Simulation summary

Within r2SCAN+rVV10, a neutral As atom on N's site in H-covered AlN(0001)-2×2 with N adatoms (slab area 1.00 nm² per cell) (remark: this method missed its lab check; includes a rearrangement of the surface) is found to have a segregation energy from the sixth atomic layer to an adatom's place (negative if favourable) of -4.47 eV, a segregation energy from the sixth atomic layer to the second atomic layer (negative if favourable) of -4.87 eV and a segregation energy from the sixth atomic layer to the fourth atomic layer (negative if favourable) of -0.42 eV.

Pd at an interstitial site in hexagonal Ti2AlN [P63/mmc, No. 194] was studied in RPBE on r2SCAN geometries (remark: not checked against measurements), where its solution energy of Pd relative to bulk Pd equals 0.73 eV.

Within r2SCAN+rVV10, a polar Pca2_1 Hf0.5Zr0.5O2(001) slab between the (110) faces of two tungsten electrodes shorted together (8 cation planes thick, ordered alloy, bcc W strained to fit the film, abrupt single-domain model, polarization counted from cubic fluorite, with Ti in place of the metal of the electrode's first plane at its top interface, polarized away from the top interface, planes counted from the interface that the polarization points away from) (remark: not checked against measurements) is found to have a local density of states at the Fermi energy in cation plane 7 of 0.0078 per eV per cation and a local density of states at the Fermi energy in cation plane 8 of 0.20 per eV per cation.

N incorporated on the O sublattice next to N incorporated on the O sublattice in hafnon (hafnium silicate) (charge -1, spin 1/2, about C1 symmetry, nucleus: O with 1 Si at 1.62 Å and 2 Hf at 2.18 to 2.23 Å, 2.85 Å from the atom with the most spin) was studied in r2SCAN on HSE06 geometries (remark: this charge is never the stable one; the sign means little, as η is near 1), where its ¹⁷O C_Q equals 2.47 MHz.

An O atom (bonded to 1 In and 2 Ga; 3.87 Å from the defect) at an O vacancy (charge 0; the missing O was bonded to 3 Ga; nearest metals Ga at 1.4 Å, Ga at 1.6 Å, Ga at 2.8 Å, Ga at 3.2 Å and Ga at 3.4 Å) in amorphous oxide of In and Ga in the atomic ratio 1:5 was studied in r²SCAN (remark: such values missed their lab check; a learned potential made the glass; the sign means little, as η is near 1), where its electric quadrupole coupling constant C_Q of the O-17 nucleus equals 4.20 MHz and its electric-field-gradient (EFG) asymmetry η equals 0.91.

Within HSE, a substitutional Pt dopant next to a substitutional S dopant in silicon-I (charge 0, spin 1, about C3v symmetry, nucleus: Pt with 3 Si at 2.32 to 2.33 Å and 1 S at 2.42 Å, part of the defect and with the most spin) (remark: transition-metal guests' couplings missed their lab check; the ground state is unsure; sensitive to the k-mesh; rough, as it's sensitive to the k-mesh; the orbital term is left out, and may be large) is found to have an anisotropic ¹⁹⁵Pt hyperfine coupling constant b (A∥ = a + 2b) of -143 MHz.

An O atom (bonded to 3 Ga; 2.52 Å from the defect) at interstitial H (charge -1; as H on metal; nearest metals In at 1.8 Å, Ga at 1.9 Å, In at 2.5 Å, Zn at 2.6 Å and In at 3.2 Å) in amorphous oxide with a metal composition of In:Ga:Zn = 2:3:1 was studied in LAK on r2SCAN geometries (remark: such values missed their lab check; a learned potential made the glass; usually not the lowest form at this charge), where its electric quadrupole coupling constant C_Q of the O-17 nucleus equals 4.29 MHz.

An isolated [110] nanowire with a diameter of 0.48 nm, made of tetragonal ditungsten nitride [I41/amd, No. 141] (W6N3 per period, 9 atoms in total) was studied in PBEsol on rescaled r2SCAN geometries (remark: this method missed its lab check on elements' work functions; partly reconstructed from the ideal cut), where its electron work function equals 3.94 eV.

Within rev-vdW-DF2, the band of the symmetric Mo-C stretch of C bonded to three Mo and O (one mode per cell) at the reacting site after the step Ru(dmbd)(CO)3 → Ru(dmbd)(CO)2* + CO* (dmbd = 2,3-dimethylbutadiene) on pristine Mo(110) (supercell cross-section 1.1 nm²) (remark: the product may have lower forms) is found to have an avg. bond length (stretching bonds) of 2.108 Å.

the reaction Ru(tmm)(CO)3* → Ru(CH2C(CH)CH2)(CO)3* + H* on Al/Ru-terminated RuAl(110) (tmm: trimethylenemethane) was studied in harmonic transition-state theory on rev-vdW-DF2 (remark: this method missed its lab check on barriers; a ligand is bound by another atom than usual), where its log10(k_rev/s⁻¹) at 300 °C, per site at unit coverages equals -2.1.

Within B2GP-PLYP-D3(BJ)//ωB97X-D3(BJ), the gas-phase ion-pair formation e⁻ + YH(NEtMe)2 → YH(NEtMe)⁻ + NEtMe⁺ (rearranged) + e⁻ (remark: not checked against measurements) is found to have a 0 K thermochemical threshold energy of 8.19 eV.

The reaction H2O(g) → O(surface) + H2(g) on O adsorbed on clean Ta(110), coverage 4.3 nm⁻² (0.92 nm^2 surface supercell) was studied in RPBE//r2SCAN+rVV10 (remark: r2SCAN+rVV10 missed its lab check), where its average reaction energy from zero to this coverage equals -2.27 eV.